Calculated properties

trigonal Tl₂S (space group P3̄, No. 147) | HSE06 | calculated lowest direct bandgap: 1.39 eV [observed: Tl2S (R-3): band gap 1.2 eV]